Simulation summary

Calculations on YGaO3 (P63/mmc) with DFT-r2SCAN yield a B/G of 2.32, a speed of sound (longitudinal) of 7.14 km/s, a transverse wave speed cT of 3.74 km/s, a Debye sound velocity vD of 4.18 km/s, a Debye temperature θD of 538 K and a minimum lattice thermal conductivity of 1.5 W m⁻¹ K⁻¹.

Calculations on In₅Ga₂Bi₂ intermetallic (Cmce, orthorhombic) with r²SCAN+rVV10 yield an optical absorption per unit volume of a small spherical particle in water between 400 and 700 nm of 6.7 μm²/μm³ and an optical absorption per unit volume of a small spherical particle in water between 700 and 1350 nm of 1.7 μm²/μm³.

Calculations on strontium rhodium phosphide (SrRh₂P₄) (I4/mmm, tetragonal) with DFT-r2SCAN yield a bulk modulus B of 125 GPa.

Calculations on ScMg₂Zn₆ intermetallic (P6/mmm, hexagonal) with DFT-r2SCAN yield an ε″ (interband, 0.5 eV) of 87, an ε″ (interband, 0.75 eV) of 55, an ε″ (interband, 1 eV) of 47, an ε″ (interband, 1.25 eV) of 46, an ε″ (interband, 1.5 eV) of 36 and an ε″ (interband, 2 eV) of 19.

Calculations on potassium manganese hydride (K₃MnH₅) (I4/mcm, tetragonal) with DFT-r2SCAN yield a ΔHf of -0.2 eV atom⁻¹.

Calculations on Co₂₅Al₄ intermetallic (I4̄3m, cubic) with r²SCAN + SOC yield an aluminum orbital moment m_orb for S ∥ a of -0.003 Bohr magnetons.

With DFT-r2SCAN, we obtain for PdAg₃Zn₆ intermetallic (P2₁/m, monoclinic) a mean atomic volume of 15 Å^3/atom.

With DFT-r2SCAN, we obtain for La₄Ru₂Rh intermetallic (Fdd2, orthorhombic) an intraband plasma frequency of 1.82 eV, a root-mean-square Fermi velocity of 2.07 ×10⁵ m/s, a resistivity–mean free path product (ρλ) of 33.5 ×10⁻¹⁶ Ω m², a min. plasma freq. of 1.64 eV, a maximum plasma frequency of 2.04 eV and a ρλ product along the best axis of 26.6 ×10⁻¹⁶ Ω m².

With DFT-r2SCAN, we obtain for GaTa(PO₄)₂(SO₄) (Cc, monoclinic) a NN S–O separation of 1.44 angstrom, a NN P–O separation of 1.48 angstrom, a NN Ta–O separation of 1.89 angstrom and a NN Ga–O separation of 1.90 angstrom.

With DFT-r2SCAN, we obtain for sodium barium vanadium oxide (NaBaVO₄) (Cmcm, orthorhombic) a hole effective mass along a of 1.7 m_0, a hole effective mass along the b axis of 2.9 m_0 and a mh* (∥ c) of 4.0 m_0.

Calculations on La3NiCu (C2/m) with DFT-r2SCAN yield a density of electronic states at εF of 0.95 per eV per atom.

Calculations on LuCd₃ intermetallic (Cmcm, orthorhombic) with DFT-r2SCAN yield a ⟨V_Bader⟩(Lu) of 17.2 Å³ and a ⟨V_Bader⟩(Cd) of 24.2 Å³.